First-principles data

When Mg on Hf's site next to a vacancy of O in monoclinic HfO2 (P21/c) (charge -1, spin 1/2, on the O site with 3 Hf at a mean 2.08 Å, about C1 symmetry, nucleus: Hf with 7 O at 2.05 to 2.25 Å, 3.38 Å from the atom with the most spin) is calculated with r2SCAN on HSE06 geometries, the atomic spin population (Voronoi partitioning) is 0.008 electrons.
We ran RPBE//rev-vdW-DF2 on an adlayer of atomic Ru on Ru/Si-terminated CsCl-type RuSi(110) (slab area 0.97 × 10⁻¹⁴ cm² per cell) (remark: not checked against measurements) and found that its adlayer formation energy per adsorbate at 1.0/nm², with bulk Ru as the reference state is 1.63 eV.
When the aqueous reaction H2O2 + Al(OH)2(OAlF(OH)(H2O))(H2O) → AlF(OH)(OOH)(H2O) + Al(OH)3(H2O) (undissociated molecules at 1 mol/L in pure water, no explicit solvent) is calculated with DLPNO-CCSD(T)/CBS//B3LYP-D4 plus ωB97M-V/SMD solvation (remark: checked against only a few measurements), the reaction Gibbs energy ΔrG at 25 °C is 50.4 kJ/mol.
When the reaction O-TaCl4* + GeH4 → O-TaHCl3* + GeH3Cl (ligand swap with a co-reactant; following O-H* + TaCl5 → O-TaCl4* + HCl; the grafted Ta is bonded to one O and one OH of the surface) on alpha-cristobalite SiO₂ (101) surface, single silanol coverage 4.9 /nm² (slab model with a 1.63 nm² lateral cell) is calculated with r2SCAN+rVV10, the ZPE shift of the forward reaction barrier, from the adsorbed state is 0.01 eV, the zero-point vibrational contribution to the energy of the activated complex, relative to the separated reactants is 0.03 eV, the ZPE correction to the adsorption energy of the unreacted adsorbed state is 0.03 eV and the ZPE(separated products) − ZPE(separated reactants) is 0.00 eV.
When CH₃Cl/C54-TiSi₂(111) (Si-terminated) is calculated with rev-vdW-DF2 (remark: this method missed its lab check on binding energies), the ΔG_ads (harmonic approximation, 200 °C, 10 Pa) is 0.78 eV, the ΔG_ads (harmonic approximation, 300 °C, 10 Pa) is 0.99 eV and the ΔG_ads (harmonic approximation, 400 °C, 10 Pa) is 1.20 eV.
When CHNC(CH₃)NC(ads) on Ru(0001) is calculated with r2SCAN+rVV10//rev-vdW-DF2 (remark: the same calculation in rev-vdW-DF2 missed its lab check), the formation energy taking CH₄(g), NH₃(g) and H₂(g) as reference states is 4.88 eV.
When an In atom (neighbours O at 2.02, 2.10, 2.12, 2.14 and 2.43 Å; nearest metal Zn at 2.89 Å; 2.45 Å from the defect) at an O vacancy (charge +2; the missing O was bonded to 2 In and 1 Zn; nearest metals Zn at 2.0 Å, In at 2.5 Å, In at 2.6 Å, Zn at 2.8 Å and Zn at 3.0 Å) in a-InGaZnO₄ model prepared by cooling at 270 K/ps is calculated with HSE06 on r2SCAN geometries (remark: such values missed their lab check, which had only other elements; a learned potential made the glass; includes a lasting rearrangement of the glass), the quadrupole coupling constant C_Q of ¹¹⁵In is -137 MHz and the EFG asymmetry parameter η is 0.75.
When hydrogen interstitial close to the amorphous HfO₂/amorphous In₃GaZn₂O₈ interface (6.2 Å deep in the amorphous HfO₂ measured from interface #2, number of bonds: 1 to O for charge +1 e, 3 to Hf for charge -1 e) is calculated with HISS (remark: one site in one model; shallow levels aren't counted), the stable defect charge from VBM to CBM of amorphous In₃GaZn₂O₈ is 1 e.
We ran HSE06 on r2SCAN geometries on an In atom (neighbours O at 2.15, 2.15, 2.15, 2.16 and 2.17 Å; nearest metal Zn at 2.94 Å; 4.52 Å from the defect) at an O vacancy holding one H (charge 0; as H on metal; the missing O was bonded to 2 In and 1 Zn; nearest metals Zn at 1.8 Å, In at 2.1 Å, In at 2.4 Å, Zn at 2.9 Å and Ga at 3.6 Å) in amorphous multicomponent oxide with In, Ga and Zn cations in a mole ratio of 2:1:2 (remark: a learned potential made the glass; this form is never the stable one in HSE06) and found that its s-orbital spin population in the atom's PAW sphere is 0.002 electrons, its p-projected spin density integrated over the atomic PAW sphere is 0.000 electrons and its d-projected spin population within the atomic PAW sphere is 0.001 electrons.
When a Hᵢ-Sn_Si pair in elemental silicon-I (charge 0, spin 1/2, about C3v symmetry, nucleus: H with 1 Si at 1.56 Å, part of the defect, 4.39 Å from the atom with the most spin) is calculated with DD-PBE0 on HSE06 geometries (remark: this charge is never the stable one; sensitive to the k-mesh), the atomic spin population (Voronoi partitioning) is 0.064 electrons.
We ran DD-r2SCAN on a Hᵢ-F_O pair in C-type yttrium(III) oxide (minimum-energy configuration at every charge state) (remark: the pair may not be bound; not checked against measurements) and found that its charge-state transition level (0/+2) referenced to the VBM is 3.81 eV, its pressure coefficient of the (+2/0) transition level relative to the valence band maximum is -2 meV/GPa and its pressure dependence of the (+2/0) level depth below EC, d(EC − ET)/dP is 32 meV/GPa.
When Ta on Si's site in alpha-Si3N4 (P31c) (on the 6c site with 4 N neighbours at a mean 1.74 Å) is calculated with DFT-HSE06 (remark: this method missed its lab check on levels), the full width at half maximum of the emission band at 300 K for hole capture at charge 0 is 0.65 eV.
We ran RPBE//rev-vdW-DF2 on the loss of one I atom from adsorbed Al(C₂H₅)₂I to the Al/Sc-terminated Al₃Sc(111) surface, leaving Al(C₂H₅)₂* and I* (remark: an adsorbate has partly split; no saddle, as the path falls straight to the products) and found that its top of the proposed energy profile, referenced to the adsorbed reactant is 0.04 eV.
When Al_4 on clean distorted-cubic TaN(100) (lowest-energy geometry found, no chemical reaction with the support) is calculated with RPBE (remark: the same calculation in r2SCAN+rVV10 missed its lab check; a larger cell may hold a lower, longer shape; a soft, vacancy-free slab, unlike the real crystal), the per-atom dissociation energy of the supported cluster into isolated adatoms is 0.18 eV, the binding energy of one atom to the rest of the adsorbed cluster, relative to an isolated adatom (positive if bound) is 0.21 eV, the energy per metal atom referenced to the bulk phase of the metal is 0.35 eV, the E_bind per atom, free-atom reference (positive = stable) is 2.81 eV and the energy to split into supported clusters of 2 and 2 atoms is 0.24 eV.
We ran r2SCAN ΔSCF on r2SCAN+rVV10 geometries on a Br atom (bonded to Hf, and to Al of the surface) of intact adsorbed HfBr4 on amorphous Al₂O₃ bearing 7.2 OH groups per square nanometer (surface concentration Γ = 0.90 nm⁻²) (remark: its lab check passed, but had no case like this; one small patch, and a learned potential made the glass; the surface is metastable, as it has a lower form; a bond of the surface opens) and found that its EB(Br 3d5/2) (adsorbate-free surface E_vac = 0, calibrated to one experimental line) is 73.81 eV.
When TiHBr₃* → TiBr₃* + H* on the Al-terminated Al₃Ti(110) surface is calculated with r2SCAN+rVV10//rev-vdW-DF2 (remark: this method puts whole depositions too far uphill; may include the slab's own magnetism; the program warned about an electronic state), the ΔEr (each adsorbed species calculated separately) is 0.24 eV.